Calculated properties

compound  space group  system  method  remark  result
N on Si's site with added H near the interface of Si4O5N2 on Si(001)  -  7.3 Å into the Si from interface 1  hybrid DFT (HSE06)  one site in one model; one charge is only metastable; this method missed its lab check  ε(+2/+1) − E_VBM, Si -0.35 eV
amorphous phase of InGaZnO4  -  reaction Zn-O + H2 → Zn-H + H-O of one molecule with one Zn-O bond, at one typical 2.05 Å bond of the attacked ZnO5 unit, leaving-group O attached to 2 In and 2 Zn, its other bonds at 94°, 101° and 118° to this one  PBE0-D3(BJ) on r²SCAN+rVV10 geometries  the same calculation in r2SCAN+rVV10 missed its lab check on reaction energies; a learned potential made the glass; other bonds change too; the search is unsure in glasses with a metal; reducing the cations instead may be far more favourable  reaction energy relative to the gas-phase molecule and the pristine glass (negative = exothermic) 1.23 eV
the reaction Ni(CH3C(O)CHC(CH2)O)(acac)* → Ni(acac)* + CH3C(O)CHC(CH2)O* on Si-terminated NiSi2(111)  -  acac: acetylacetonate  RPBE//rev-vdW-DF2  the barrier may be far too high, as the path may not begin at the reactant's lowest pose  reaction barrier measured from the adsorbed reactant 0.02 eV
CH3OH adsorbed on Si-terminated HfSi(210) (axes b < c < a)  -  -  optB88-vdW//rev-vdW-DF2  the same calculation in rev-vdW-DF2 missed its lab check  Ead (negative = bound) -1.20 eV; energy of formation from CH4(g), H2O(g) and H2(g) -0.04 eV
aqueous oxidation of the Si-H bond of Si(OH)-H on an edge of a ten-atom cage cut from silicon and capped with H, as on a (100) face (a cluster model of silicon) by peracetic acid with HF  -  stepwise oxidation mechanism, with 3 additional explicit waters, etchant as a preformed complex at 1 M  B3LYP-D4/C-PCM  this method missed its lab check  increase in Gibbs energy at 25 °C across the pair of points setting the barrier in ωB97M-V 81.3 kJ mol⁻¹
cyclo[CCHCH2CHCHCHCHCH]* + O* → cyclo[CCCH2CHCHCHCHCH]* + OH* on Rh(100)  -  -  rev-vdW-DF2  -  breaking C-H bond distance at the TS 1.43 angstrom; H···O distance in the TS geometry (bond making) 1.20 angstrom; magnitude of the TS imaginary frequency with the slab atoms held fixed 1447 cm^-1; net Bader charge on the adsorbate in the activated complex -0.95 e; zero-point energy contribution to the forward activation barrier -0.10 eV
reaction Mo(cyclo[CCHCHCHCH])* → Mo* + cyclo[CCHCHCHCH]* on Si-terminated hexagonal MoSi2(10-11)  -  -  harmonic transition-state theory on RPBE//rev-vdW-DF2  DFT didn't follow the whole path  log10 of the forward rate constant in s⁻¹ at 200 °C -6.6; log10 of the forward rate constant in s⁻¹ at 300 °C -3.0; log10 of the forward rate constant in s⁻¹ at 400 °C -0.5; log10 kb (s⁻¹ per site, unit coverages) at 300 °C 11.7
a-In-Zn-O (cation ratio In:Zn = 1:2)  -  O atom (bonded to 2 In and 2 Zn; 3.45 Å from the defect) at interstitial H (charge +1; as a hydroxyl; nearest metals Zn at 2.2 Å, In at 2.5 Å, In at 2.7 Å, Zn at 2.8 Å and Zn at 2.9 Å)  LAK on r²SCAN geometries  such values missed their lab check; a learned potential made the glass  ¹⁷O C_Q -2.36 MHz
Ag(111) slab, initially bare, with H surface coverage of 27.8 atoms per square nanometre  -  0.86 nm² slab cell  rev-vdW-DF2//r²SCAN+rVV10  a rebuilt layer, which a real surface needn't reach; r2SCAN+rVV10 missed its lab check on level shifts  work function Φ 5.05 eV; work function change relative to the unmodified surface 0.31 eV
Ge(111), with one H on each top Ge atom  -  etch step (*Ge)SiI3 + HCl(g) → *GeH + SiI3Cl(g) (HCl breaking the last Si-Ge back bond), 1.25 nm² cell  HSE06-D3(BJ)//r²SCAN+rVV10  its k-points omit Γ, so the gap may be too wide  lowest unoccupied eigenvalue of the reacted slab, referenced to the vacuum level, with no gas-phase products present -3.04 eV
tetragonal ZrSiO4  I41/amd  substitutional lanthanum on the zirconium site paired with hydrogen in an interstitial position, lowest-energy configuration for each charge state  HSEsol  not checked against measurements  trace of the relaxation volume tensor for q = +2, EF at the VBM 18.9 Å^3; relaxation volume (charge state +2, electron reservoir at the CBM) 27.0 Å^3
Al substituting for Si at the tetragonal MoSi2(110)/N-terminated TiN(111) coincidence interface  -  0.71 nm² of interface per solute atom, surface cell ratio 4:9, relative rotation 0.1°, residual TiN strain 0.9% / 0.6%  DFT (r2SCAN)  this method missed its lab check; an idealized interface, with no sites tried inside the TiN; the fracture surfaces are metastable  change in ideal work of separation per segregant atom, Rice-Wang thermodynamic model, segregant on the MoSi2 fracture surface (negative if embrittling) 0.25 eV; ΔW_sep/A, solute on the MoSi2 fracture surface 0.06 J/m2
Si0.5Ge0.5(100) dimer row with OH on Si and H on Ge in every dimer, alternating side to side  -  band of the O-H stretch of OH bonded to Si (2 modes per cell) at the reacting site before the step O-H* + Hf(NMe2)4 → O-Hf(NMe2)3* + HNMe2, 1.2 nm² per periodic cell  rev-vdW-DF2  one random arrangement of the alloy  intensity-weighted mean harmonic frequency 3663 cm^-1
amorphous SiOCN with 11 at.% H (Si40O40N18C10H14 model)  -  reaction Si-C + H2S → Si-SH + H-C of one molecule with one Si-C bond, minimum over the sampled bonds of this type  rev-vdW-DF2 on r²SCAN+rVV10 geometries  barely checked against measurements; the glass is a bond-switching model; probably about 0.2 eV too low, to judge by coupled cluster on molecules; includes a lasting rearrangement of the glass  energy of the transition state with respect to the separated reactants (free molecule and glass) 1.32 eV
gas-phase abstraction from Pt(CH3)2(CO)2 by atomic oxygen to form Pt(CH2)(CH3)(CO)2 and OH  -  -  transition-state theory with Eckart tunneling on CCSD(T)//ωB97X-D3(BJ)  not checked against measurements; its basis overbinds saddles with such heavy atoms, so the barrier is probably too low  log10 of the high-pressure-limit rate constant (cm³ molecule⁻¹ s⁻¹) at 100 °C -14.7; log10 of the high-pressure-limit rate constant (cm³ molecule⁻¹ s⁻¹) at 200 °C -14.1; log10 of the high-pressure-limit rate constant (cm³ molecule⁻¹ s⁻¹) at 300 °C -13.7; log10 of the high-pressure-limit rate constant (cm³ molecule⁻¹ s⁻¹) at 400 °C -13.4
initially bare Ir(111), after adsorbing 15.7 H per nm²  -  0.76 nm² cell  rev-vdW-DF2//r²SCAN+rVV10  r2SCAN+rVV10 missed its lab check on level shifts  work function Φ 5.56 eV; work function change relative to the unmodified surface -0.20 eV
complex formation in water (C4H6O5 + [Hf(OH)6]²⁻ → [Hf(C4H3O5)(OH)3]²⁻ + 3 H2O)  -  ligand, in any protonation state: L-malate  ωB97M-V/C-PCM//B3LYP-D4 with no outer waters  not checked against measurements, and ωB97M-V/SMD's mean absolute error on binding constants is 9.3 log units  log_10 K (25 °C) 26.7
alpha-GaN  -  substitutional iron on the gallium site paired with lithium in an interstitial position, lowest-energy configuration for each charge state  DFT (r2SCAN)  not checked against measurements  trap level Et − Ev (+/0) 1.71 eV; pressure dependence of the (+1/0) level above EV, d(ET − EV)/dP 5 meV/GPa; pressure coefficient of the energy separation from the (+1/0) level up to the CBM 31 meV/GPa
the aqueous cleavage of the Si-O bond of Si(OH)3-OH by H2PO4⁻  -  3 further explicit waters, etchant at 1 mol/L, associative path  ωB97M-V/SMD//B3LYP-D4  this method missed its lab check  solvation part of ΔG_act (continuum model, T = 25 °C) 95.9 kJ mol⁻¹; ΔZPE‡ at 25 °C 5.9 kJ mol⁻¹; thermal enthalpy contribution to ΔG‡ at 25 °C -4.4 kJ mol⁻¹; entropy correction (-TΔS) to the Gibbs activation energy at 25 °C 61.0 kJ mol⁻¹
fluorinated monoclinic ZrO2(-111), with 18.0 F per nm²  -  reaction Zr* + 4 F* + 3 CH3COOH(g) → Zr vacancy + ZrF(CH3COO)3(g) + 3 HF(g) at a top Zr atom (originally bonded to 6 F; already out on the surface, 6.4 Å from its lattice site), in a rebuilt form of the surface, 1.33 nm² cell  rev-vdW-DF2//r²SCAN+rVV10  r2SCAN+rVV10 missed its lab check on which materials etch; the surface has many rebuilt forms, and lower ones may exist; the surface is metastable, as it has a lower form  energy of the overall reaction per atom removed 2.44 eV
second transition state in the aqueous cleavage of the Si-O bond of Si(OH)2-O in the ring Si(OH)2O(SiH2O) (a cluster model of strained SiO2) by H3PO4 with H3O⁺  -  3 further explicit waters, etchant at 1 mol/L, its parts already together, associative path; at this point: Si-O breaks and H transfer  B3LYP-D4/C-PCM  -  length of the Si–O bond to the leaving group 1.924 angstrom; modulus of the imaginary frequency ωi 433 cm^-1
amorphous mixed oxide of indium, gallium and zinc in the atomic proportions 1:2:1  -  O atom (bonded to 1 In, 1 Ga and 1 Zn; 3.60 Å from the defect) at interstitial H (charge -1; as a hydroxyl; nearest metals In at 2.7 Å, In at 2.9 Å, Ga at 3.1 Å, Ga at 3.2 Å and In at 3.2 Å)  HSE06 on r²SCAN geometries  such values missed their lab check; a learned potential made the glass; metals trap two of the electrons, and in HSE06 such forms are almost never as stable as charge +1; includes a lasting rearrangement of the glass  ¹⁷O C_Q 5.60 MHz
orthorhombic GeAsSe  Pnna  palladium in an interstitial position  DD-RSH-CAM  a lower state may be missing; less sure for a partly filled d or f shell; this method missed its lab check  trap level Et − Ev (2+/+) 0.43 eV; trap depth Ec − Et (2+/+) 2.03 eV; trap level Et − Ev (+/0) 0.95 eV; trap depth Ec − Et (+/0) 1.51 eV
amorphous mixed oxide of indium, gallium and zinc in the atomic proportions 2:1:1  -  O atom (bonded to 3 In and 1 Ga; 3.95 Å from the defect) at interstitial H (charge -1; as H on metal; nearest metals In at 1.8 Å, In at 1.9 Å, Zn at 2.7 Å, Zn at 3.0 Å and In at 3.2 Å)  DFT (r2SCAN)  such values missed their lab check; a learned potential made the glass; usually not the lowest form at this charge; the sign means little, as η is near 1  ¹⁷O C_Q -1.98 MHz; quadrupolar asymmetry 0.94
amorphous mixed oxide of indium, gallium and zinc in the atomic proportions 4:1:1  -  O atom (bonded to 3 In; 3.93 Å from the defect) at an O vacancy (charge 0; the missing O was bonded to 3 In; nearest metals In at 1.5 Å, In at 2.3 Å, In at 2.8 Å, In at 3.8 Å and In at 3.9 Å)  DFT (r2SCAN)  not checked against measurements; a learned potential made the glass; includes a lasting rearrangement of the glass; with the core hole its sign may differ  O 1s binding energy shift in the initial-state approximation, relative to the O mean in the pristine film -0.31 eV; initial-state contribution to the O 1s binding energy shift, referenced to the same atom with no defect present 0.10 eV
S at the O site near the interface of a-HfO2 on ML MoS2  -  at a depth of 1.4 Å in amorphous HfO2 from interface 2, 4-fold coordinated by Hf  r²SCAN+rVV10  one site in one model; a metastable level in HSE06; includes a wider rearrangement of the stack; the same calculation in HSE06 missed its lab check  CTL (+1/0) referenced to the VBM of single-layer MoS2 0.67 eV
monoclinic HfO2  P21/c  Cd on Hf's site, charge -1, spin 1/2, about C1 symmetry, nucleus: Hf with 7 O at 2.04 to 2.25 Å, 2.13 Å from the atom with the most spin  PBEsol on HSE06 geometries  this charge is never the stable one; the isotropic part lacks core polarization  ¹⁷⁷Hf isotropic hyperfine parameter a_iso -14.0 MHz; axial part (A∥ − A_iso)/2 of the ¹⁷⁷Hf hyperfine tensor -0.52 MHz
MoH2(NH3)Cp2 adsorbed on Mo/N-terminated β-Mo2N(001)  -  -  RPBE//rev-vdW-DF2  the same calculation in rev-vdW-DF2 missed its lab check; an adsorbate's ring lies on the surface, and has nearly left its metal  formation energy w.r.t. Mo(s) + CH4(g) + NH3(g) + H2(g) 12.28 eV
gas-phase abstraction Co(N,N,N',N'-tetramethylethylenediamine)Cl2 + CH3 → Co(CH3N(CH2)CH2CH2N(CH3)CH3)Cl2 + CH4  -  tmeda: tetramethylethylenediamine  ωB97X-D3(BJ)  spin-contaminated  ΔS of reaction at 1 bar and 298 K -15.5 J/(mol K); ZPE contribution to the enthalpy of reaction 7.6 kJ mol⁻¹
LaF3(0001)  -  ligand transfer F* + SiBr(CH3)3 → Br* + SiF(CH3)3, which hands Br to a top La atom (originally bonded to 9 F), 1.33 nm² slab cell  r²SCAN+rVV10  -  Bader charge on the reacting F atom in the transition state -0.87 e; Bader charge on the reacting Si atom in the transition state 2.90 e; Bader charge on the reacting Br atom in the transition state -0.66 e
aqueous cleavage of the Si-O bond of Si(OH)3-OB(OH)3⁻ (a cluster model of borosilicate glass) by two HF  -  associative route in 1 M pre-associated etchant with 3 extra explicit solvent waters, an alternative to the lowest-lying route located  ωB97M-V/C-PCM//B3LYP-D4  this method missed its lab check  Gibbs energy of activation at 25 °C taken as the largest increase from the reactants or any preceding minimum 59.7 kJ mol⁻¹
rutile SnO2  P42/mnm  substitutional copper on the tin site, N↑ − N↓ equivalent to 4 μB at q = +1 and 3 μB at q = 0, higher-lying local minimum at q = 0  DD-r²SCAN  the spin is unsure  trap level Et − Ev (+/0) 1.08 eV; trap depth Ec − Et (+/0) 2.91 eV